Simulation summary

Task: estimate the rSCAN result for TiCdCu₂S₄ (I4̄2m) (remark: doubtful: it includes the strain energy of another functional's geometry).
Answer: heat of formation -0.9 eV atom⁻¹